{"formula": "Si vacancy plus 3 H near the interface of SiO2 on Si0.75Ge0.25(001) pseudomorphic to Si", "case": "3.5 Å deep in Si0.75Ge0.25, measured from interface 1", "xc": "HISS", "remark": "one site in one model; a nearby site is lower; a lower state of another sort isn't counted; not checked against measurements", "binding energy of 3 H relative to free atoms (positive = bound), in charge state +1 before and after [eV]": 9.63, "binding energy w.r.t. 3 gas-phase H atoms (positive when bound), Fermi level at the conduction band edge of Si0.75Ge0.25 [eV]": 9.30}